Within r2SCAN+rVV10, the band of the Si-H stretch of SiH bonded to three Si (one mode per cell) at the reacting site after the step Cl* + H* → HCl(g) (at two top atoms that face each other across a trough (Ge-Cl and Ge-H)) on otherwise H-saturated Si(110) surface (1.3 nm² surface cell) (remark: the product may have lower forms) is found to have a harmonic vibrational wavenumber ν̃ of 2146 cm^-1, an anharmonic wavenumber estimated from a Morse potential of 2066 cm^-1 and a harmonic wavenumber ν̃ of the deuterated analogue (D instead of H) of 1543 cm^-1.
Within harmonic transition-state theory on rev-vdW-DF2, the reaction MoCp2Cl2* + Al(CH3)3* → MoCp2Cl* + Al(CH3)3Cl* on Mo(110) (remark: this method missed its lab check on barriers; the barrier may be far too high, as the path may not begin at the reactant's lowest pose; only an estimate, as no saddle converged) is found to have a log₁₀(k_1/s⁻¹), forward step, per site with θ = 1 for each adsorbed reactant, T = 200 °C of 8.0, a log₁₀(k_1/s⁻¹), forward step, per site with θ = 1 for each adsorbed reactant, T = 300 °C of 8.9 and a log₁₀(k_1/s⁻¹), forward step, per site with θ = 1 for each adsorbed reactant, T = 400 °C of 9.6.
Within r2SCAN+rVV10//rev-vdW-DF2, CH3CH2OH* decomposition to CH2CH2OH* + H* over Ir(111) in the presence of coadsorbed ethylcyclopentadienyl (EtCp) at 1.9 nm⁻² (supercell area of 1.61 nm²) (remark: the same calculation in rev-vdW-DF2 missed its lab check on clean surfaces' barriers; it binds differently on the clean surface; the clean surface's cell may differ in width) is found to have a change in apparent activation energy relative to the clean surface, both measured from the gas phase of 0.42 eV.
A Bi-for-Y substitution in C-type Y2O3 (charge -2, on the Y site with 6 O at 2.25 to 2.33 Å, atom: O with 3 Y at 2.13 to 2.23 Å, 3.4 Å from the defect) was studied in r²SCAN, where its ground-state Bader charge of O equals -1.43 e and its Bader charge difference Δq of O (defective minus pristine crystal) equals 0.04 e.